Computed values

Formula & Space group & Case & Theory & Remark & Result \\
\hline
second transition state in the aqueous cleavage of the Si-C bond of Si(OH)F2-CH3 (a cluster model of a low-k organosilicate) by water (helped by NH3) & - & 3 further explicit waters, etchant at 1 mol/L, associative path; at this point: Si-C breaks and H transfer & B3LYP-D4/C-PCM & - & Si-C bond distance (bond to the leaving group) 2.106 Å; magnitude of the imaginary wavenumber 978 cm^-1 \\
(111) face of bare platinum & - & ordered monolayer of the carboxylic acid C12H22O2 (R-COOH → RCOO* + ½ H2, R = undec-10-enyl), areal density 5 nm⁻², 1-molecule supercell & r²SCAN+rVV10 on rev-vdW-DF2 geometries & this kind of calculation missed its lab check; such changes were mostly too negative & coating-induced work function change -1.78 eV \\
SiH2I2(ad) → SiH2I(ad) + I(ad) on Co/Si-terminated CoSi(100) precovered with 13.7 × 10¹⁴ Si atoms/cm² & - & in-plane cell area 1.17 nm² & RPBE//rev-vdW-DF2 & - & Ea,rev (from separately adsorbed products) 2.05 eV; apparent activation energy relative to the gas-phase reactant 0.81 eV \\
Si(100)-(2×1), with one NH2 and one H on each dimer, and every NH2 on the same side of the row & - & reaction N-H* + SiH2(NEt2)2 → N-SiH2(NEt2)* + HNEt2 (first ligand exchange), 1.18 nm² cell & r²SCAN+rVV10 & its k-points omit Γ, so the gap may be too wide & highest occupied orbital energy E_HOMO of the unreacted slab (vacuum level at zero) -4.53 eV; vacuum-referenced LUMO level of the slab prior to the reaction -3.01 eV; top of the slab's occupied states referenced to vacuum after the step once any gaseous product has left -4.70 eV; lowest unoccupied eigenvalue of the final-state slab (E_vac = 0, any gas-phase product removed) -3.15 eV \\
GaAs & - & nearest-neighbor Sn_Ga–V_Ga pair, charge -1, spin 1/2, about C1 symmetry, nucleus: As with 4 Ga at 2.45 to 2.48 Å, 4.07 Å from the atom with the most spin, the lower in isotropic coupling's size of 2 such & DD-PBE0 on HSE06 geometries & probably depends on the cell's size; sensitive to the k-mesh; rough, as it's sensitive to the k-mesh & ⁷⁵As nuclear quadrupole coupling constant 8.35 MHz \\
InGaZnO4 & P2/m & nearest-neighbor Li_Zn–Li_Zn pair, Ga and Zn ordered in rows, charge -1, spin 1/2, about Cs symmetry, nucleus: Ga with 5 O at 1.88 to 2.12 Å, 1.89 Å from the atom with the most spin & PBEsol on HSE06 geometries & - & CQ(⁶⁹Ga) -3.81 MHz; net spin within the atom's Voronoi cell -0.009 electrons \\
amorphous HfSiO4 & - & reaction Si-O + H2S → Si-SH + H-O of one molecule with one Si-O bond, at one 1.6 Å bond picked for a low transition state, with the attacked Si bonded to 4 O, and the leaving O to 2 Si at an angle of 130° to the bond, before the molecule comes & r²SCAN+rVV10 & a learned potential made the glass & Bader effective charge of the Si being attacked 3.25 e; AIM charge on the departing oxygen atom -1.63 e \\
GeH4 adsorbed on bare InP(110) & - & coverage 0.68 per nm², intact & rev-vdW-DF2//r²SCAN+rVV10 & the same calculation in r2SCAN+rVV10 missed its lab check & adsorbate binding energy Eb (more negative = stronger binding) -0.31 eV \\
amorphous GeS2 & - & reaction Ge-S + HBr → Ge-Br + H-S of one molecule with one Ge-S bond, at the bond with the lowest transition state found & r²SCAN on r²SCAN+rVV10 geometries & barely checked against measurements; a learned potential made the glass; probably about 0.2 eV too low, to judge by coupled cluster on molecules; the molecule may have easier ways to react & ΔE‡ relative to the molecule's lowest minimum beside the bond 0.03 eV \\
AlN & - & nearest-neighbor B_Al–Be_Al pair, charge 0, spin 1/2, about C1 symmetry, nucleus: Be with 3 N at 1.70 to 1.71 Å, part of the defect, 2.74 Å from the atom with the most spin & PBEsol on HSE06 geometries & - & A_iso(⁹Be) -0.27 MHz; axial component b of the beryllium-9 hyperfine tensor (A∥ = A_iso + 2b) -0.42 MHz; ⁹Be quadrupole coupling constant 2.02 MHz; net spin within the atom's Voronoi cell 0.008 electrons \\
cubic Y2O3 & Ia-3 & Al_Y defect, 6-fold O-coordinated Y site, mean distance 2.28 Å, total magnetic moment 0 μB for q = 0 and 1 μB for q = -1 & DD-r²SCAN & from an extrapolated curve; such barriers missed their lab check, and real ones can be far lower & electron capture barrier Eb (classical, CCD, initial charge state q = 0) 0.04 eV; activation barrier for capture of an electron at charge 0, Marcus model 0.05 eV \\
interstitial hydrogen near the interface of a HfO2 layer on In-terminated InP(001) & - & 0.5 Å into the amorphous HfO2 from interface 2, the lower cation-terminated (001) face of InP against HfO2, bonded to 1 H at charge +1, bonded to 1 Hf + 1 In at charge -1, Fermi level at the VBM of InP, against H2 molecules & r2SCAN & one site in one model; the defect moves or rebonds away from this site; not checked against measurements & ΔHf (q = +1) -1.38 eV \\
solution-phase equilibrium [Fe(C2H5O7P2)(H2O)4]⁻ ⇄ [Fe(C2H4O7P2)(H2O)4]²⁻ + H⁺ (solvent: water) & - & ligand, in any protonation state: 1-hydroxyethane-1,1-diphosphonate & ωB97M-V/SMD//B3LYP-D4 with 12 explicit outer waters & this method missed its lab check; the method's mean absolute error on like measurements is 1.6 log units & ionisation constant pKa at 25 °C 5.7; standard Gibbs free energy change for the reaction at 25 °C 32.6 kJ mol⁻¹ \\
Al3Sc & Pm-3m & L12 phase, under P = 4 GPa, tensile loading along [100], remaining stress components relaxed, stress and strain referred to the hydrostatically compressed state & RPBE & past the first instability in r2SCAN & true tensile stress σ at ε = 15% 15.7 GPa; true tensile stress σ at ε = 17.5% 16.7 GPa; true tensile stress σ at ε = 20% 17.8 GPa; true tensile stress σ at ε = 22.5% 18.7 GPa; true tensile stress σ at ε = 25% 19.4 GPa; true tensile stress σ at ε = 27.5% 19.8 GPa \\
polar Pca2_1 Hf0.5Zr0.5O2(001) slab between the Ti faces of two TiN(111) electrodes shorted together & - & 8 cation planes thick, ordered alloy, rock-salt TiN strained to fit the film, abrupt single-domain model, polarization counted from cubic fluorite, with Al in place of the metal of the electrode's first plane at its top interface, polarized toward the top interface, planes counted from the interface that the polarization points away from & r²SCAN+rVV10 & not checked against measurements; the film became distorted at an interface & LDOS at EF (cation plane 1) 0.20 per eV per cation; LDOS at EF (cation plane 2) 0.015 per eV per cation; LDOS at EF (cation plane 3) 0.0021 per eV per cation; LDOS at EF (cation plane 4) 0.00062 per eV per cation; LDOS at EF (cation plane 5) 0.0021 per eV per cation; LDOS at EF (cation plane 6) 0.030 per eV per cation \\
reaction Mo(CH2CHCH2)Cp(CO)2* + O* → Mo(CH2CHCH2)(CO)2* + cyclo[CH(O)CHCHCHCH]* on Mo(321) & - & - & harmonic transition-state theory on r²SCAN+rVV10//rev-vdW-DF2 & the same calculation in rev-vdW-DF2 missed its lab check on barriers; the barrier may be far too high, as the path may not begin at the reactant's lowest pose; only an estimate, as no saddle converged & log10 of the reverse rate coefficient in s⁻¹ per surface site at 300 °C, for unit coverages of the reacting species -7.0 \\
wurtzite ZnO & P63mc & P on O's site, net spin 1 μB at charge 0 and 0 μB at charge -1 & HSE06 & from an extrapolated curve; such barriers missed their lab check, and real ones can be far lower & classical h⁺ capture barrier (CCD curve crossing, q_initial = -1) 0.59 eV \\
outward diffusion of C at the Al/Ru-terminated RuAl(110) surface & - & 1.3 C atoms/nm², from its most stable site 2.15 to 4.3 Å deep to that up to 2.15 Å deep & r²SCAN+rVV10 on rescaled rev-vdW-DF2 geometries & not checked against measurements; the slab may have a lower magnetic state & zero-point-exclusive overall barrier height 1.41 eV \\
wurtzite AlN(0001) thin film sandwiched between WSi2(110) electrodes under short-circuit conditions & - & 8 cation planes thick, tetragonal WSi2 strained to fit the film, abrupt single-domain model, polarized from bottom to top, with one N vacancy in the outermost layer at the bottom interface, one per 75 Å², neutral cell & PBEsol on r²SCAN+rVV10 geometries & not checked against measurements; an electrode reconstructed & vacancy creation energy referred to N2 at 0 K, with no correction 3.01 eV \\
SnSSe/SnSe2 heterobilayer (top/bottom) in AbC/BaC stacking, upper layer S-Sn-Se bottom to top & - & site order bottom to top, uppercase = anion, coherently strained layers & optB86b-vdW & not checked against measurements & energy of the valence band top measured from the vacuum level above -5.853 eV; conduction band minimum relative to the top vacuum level -5.362 eV \\
aqueous conversion of [Co(C5H7O2)(H2O)4]²⁺ (octahedral, singlet, ligand bound by 2 carbonyl O) to [Co(C5H7O2)(H2O)4]²⁺ (octahedral, quintet, ligand bound by 2 carbonyl O) & - & ligand, in any protonation state: acetylacetonate & LC-ωPBE-D3(BJ)/SMD//B3LYP-D4 with no outer waters & not checked against measurements & Gibbs energy change under standard-state conditions at 25 °C -32.7 kJ mol⁻¹ \\
ZrSiO4 & I41/amd & interstitial Hf (Hf_i) diffusion, path: the lowest for long-range travel along one line, charge +4 & r2SCAN & not checked against measurements & migration energy barrier 1.05 eV; migration volume (positive if pressure raises the barrier) 2.6 Å^3; slope of migration energy vs. tensile biaxial strain in the (001) plane -327 meV/%; strain coefficient of the migration energy under uniaxial tension along [100] -156 meV/% \\
the reaction Ir(CO)* → Ir* + CO* on Si-terminated IrSi(011) (axes b < a < c) precovered with 15.3 Si per nm² & - & 1.57 nm² cell & harmonic transition-state theory on RPBE//rev-vdW-DF2 & the surface itself rearranges; the layer rearranges into a lower form than its reference; an adsorbed state may be short-lived; the barrier may be far too high, as the path may not begin at the reactant's lowest pose; the layer is metastable; only an estimate, as no saddle converged & log10 kf(200 °C) in s⁻¹ 2.8; log10 kf(300 °C) in s⁻¹ 4.4; log10 kf(400 °C) in s⁻¹ 5.5 \\
oxygen vacancy near the SiO2/Si(001) interface & - & 5.9 Å into the amorphous SiO2 from interface 1, total charge 0, reaction: Si-Si + a free H atom → Si• + H-Si, or a bridge of H & r2SCAN & one path at one site in one model; more than one step, with one saddle converged; r2SCAN's zero-point terms may not suit the hybrids; only H's modes are counted; not checked against measurements & zero-point energy correction to the forward activation energy, with hydrogen 0.019 eV; zero-point energy contribution to the forward reaction barrier for deuterium 0.013 eV; zero-point shift of the backward barrier, protium -0.190 eV; ΔZPE of the reverse barrier with deuterium -0.134 eV; ZPE(final state) − ZPE(initial state), H isotope 0.209 eV; zero-point energy correction to the reaction energy, with deuterium 0.148 eV \\
amorphous In-Zn-O with In:Zn = 1:3 & - & O atom (bonded to 1 In and 3 Zn; to 1 In and 4 Zn without the defect; 2.58 Å from the defect) at an O vacancy (charge 0; the missing O was bonded to 2 In and 1 Zn; nearest metals Zn at 1.2 Å, In at 1.9 Å, In at 2.1 Å, Zn at 3.2 Å and Zn at 3.4 Å) & HSE06 on r²SCAN geometries & such values missed their lab check; a learned potential made the glass & C_Q(¹⁷O) -1.93 MHz \\
reaction 5 AlH3(N(CH3)3)(g) + ZrI4(g) → ZrAl3(s) + 2 AlHI2(g) + 5 N(CH3)3(g) + 13/2 H2(g) & - & - & rev-vdW-DF2 & this method missed its lab check, putting depositions too far uphill & reaction energy without zero-point or thermal corrections 0.34 eV; reaction free energy at 200 °C with each gas at 1 bar -4.41 eV; reaction free energy at 300 °C with each gas at 1 bar -5.32 eV; reaction free energy at 400 °C with each gas at 1 bar -6.24 eV \\
I-covered Au(100) at a coverage of 5.9 I atoms/nm², starting from the clean surface & - & surface area of 1.34 nm² per cell & rev-vdW-DF2//r²SCAN+rVV10 & r2SCAN+rVV10 missed its lab check on level shifts & work function 5.32 eV; Φ(modified) − Φ(unmodified) 0.02 eV \\
amorphous In-Ga-Zn oxide (In:Ga:Zn = 1:3:2) & - & O atom (bonded to 1 In, 1 Ga and 1 Zn; 2.77 Å from the defect) at an O vacancy with one H 3.9 Å away (charge -1; as H on metal; the missing O was bonded to 1 Ga and 3 Zn; the metals nearest to the vacant site are Ga at 1.6 Å, Zn at 1.6 Å, Ga at 2.0 Å, Ga at 3.2 Å and Ga at 3.3 Å) & r2SCAN & not checked against measurements; a learned potential made the glass; it may ionize in a larger cell; metals trap two of the electrons, and in HSE06 such forms are almost never as stable as charge +1; without the cell's charged background, about 0.2 eV higher per unit of positive charge; with the core hole its sign may differ & O 1s binding energy shift without final-state effects, relative to the O average in the defect-free film -0.83 eV; O 1s binding energy shift in the initial-state approximation, relative to the same atom without the defect -0.19 eV \\
clean monoclinic HfO2(-111) & - & ordered monolayer of the phosphonic acid C7H9O3P (R-PO(OH)2 → RPO3H* + H*, R = benzyl, H* on a surface anion), areal density 4.58 nm⁻², 2-molecule supercell & optB88-vdW on rev-vdW-DF2 geometries & not checked against measurements; a proton has passed between the heads, so the equation gives their average form & grafting energy per molecule from the vapour onto the ungrafted surface (favourable when negative) -3.23 eV \\
tetragonal perovskite PbTiO3 & - & K on Ti's site, with the pure elements as reservoirs & HSE06 & a hybrid suits this metal reservoir poorly; not checked against measurements & defect formation energy E^f for a mid-gap Fermi level 7.32 eV; lowest-formation-energy charge state at midgap -3 e; formation energy at the VBM for charge state -1 11.05 eV; formation energy at the VBM for charge state -3 11.99 eV \\
non-crystalline GeSe2 & - & reaction Se-Se + H2S → Se-SH + H-Se of one molecule with one Se-Se bond, at one 2.34 Å bond picked for a low transition state and for a low product, with the attacked Se bonded to 1 Se and 1 Ge, and the leaving Se to 1 Se and 1 Ge at an angle of 101° to the bond & PBE0-D3(BJ) on r²SCAN+rVV10 geometries & barely checked against measurements; a learned potential made the glass; other bonds change too; probably about 0.2 eV too low, to judge by coupled cluster on molecules; a higher saddle may lie on the way & ΔE‡ relative to the molecule's lowest minimum beside the bond 1.31 eV \\
beta-Ga2O3 & C2/m & P_O defect, 3-coordinate O site, mean O–Ga bond length 1.91 Å, spin-only moments 1 μB (charge +2) and 0 μB (charge +1), charge +1 in a higher-lying local minimum & r²SCAN + one-dimensional multiphonon theory with HSE06 coupling & one charge is never the lowest (negative U); the host also self-traps holes; the repulsion is overstated; such values missed their lab check badly, and real capture can be far faster & direct NMP hole capture cross section, 300 K, charge state +1 1.7e-20 cm² \\